{"compound": "ordered Hf0.5Zr0.5O2", "space_group": "Pc, no. 7", "system": "N on the O site complexed with Ga on the Hf site, polar orthorhombic phase, alternating Hf and Zr (001) planes, +1 charge state, 3-fold coordinated O site, C1 symmetry", "method": "RPBE at r2SCAN's lattice", "bond length N-O (at the defect) [Å]": 1.394}
{"compound": "hexagonal La2O3", "space_group": "P-3m1", "system": "N on O's site next to Zr on La's site, charge +3, at a 4-fold site of O, C1 symmetry", "method": "RPBE at r2SCAN's lattice", "bond length N-O (at the defect) [Å]": 1.380}
{"compound": "cubic Y2O3", "space_group": "Ia-3", "system": "Ca on Y's site next to N on O's site, charge +1, C1 symmetry", "method": "HSE06 at r2SCAN's lattice", "bond length N-O (at the defect) [Å]": 1.379}
{"compound": "ZnO (zinc monoxide)", "system": "Na on the Zn site complexed with N on the O site, C1-symmetric defect with net charge +2", "method": "HSE06 at r2SCAN's lattice", "bond length N-O (at the defect) [Å]": 1.239}